{"formula": "aluminum (111) (clean starting surface, added fluorine coverage 29.0 nm⁻²)", "case": "recoil ejection of Al from the surface, kick along the outward normal to the Al atom, which has 6 Al-F and 3 Al-Al bonds to the surface and lies 0.98 Å below the highest atom, 0.83 nm² cell at 0 K", "xc": "r2SCAN molecular dynamics", "remark": "not checked against measurements", "residual outward Ek of escaped Al (est., E_recoil = 22.91 eV) [eV]": 0.95, "residual outward Ek of escaped Al (est., E_recoil = 24.98 eV) [eV]": 3.43}